Simulation summary

crystal	symmetry	system	theory	remark	result
In5P4Sb	Imm2	(010) surface, 10.6 Å film	DFT (LDA)	-	ionization energy 4.74 eV
sodium bismuth hafnium oxide NaBiHf2O6	C2/m	Lu on the Hf site, sublattice concentration 1/6	hybrid DFT (HSE06)	-	substitutional energy 2.14 eV
InNiSn intermetallic	F-43m	neutral In antisite on the Ni site, 24 atoms per supercell	DFT (LDA)	-	density of states within about 0.4 eV of the Fermi energy 0.342 states/eV per atom
calcium manganese phosphide Ca5MnP4	Cm	-	DFT (PBEsol)	not the ground state; doubtful: the gap is so narrow that the bands may be crossed or inverted	calculated band-gap energy 0.08 eV
LaRh4Sn6 intermetallic	I-42m	(001) facet, 9.6 Å thick	DFT (r2SCAN)	-	E_surf 1.04 J m-2
thallium metaphosphate (TlPO3)	P2_1/c	(001) facet, 6.0 Å thick	r2SCAN+rVV10	-	ionization energy 6.96 eV
Al3PSb2	Pm	neutral Sb vacancy (site 1 of 4), 48-atom cell, from the pure elements	DFT (PBEsol)	doubtful	ΔEf 2.59 eV
ordered Sr0.75Ca0.25O	Cmmm	P on the O site (next to 2 Ca and 4 Sr), sublattice concentration 1/16	r2SCAN+rVV10	-	total magnetic moment per cell 1 Bohr magnetons; max. atomic spin moment ms 0.574 Bohr magnetons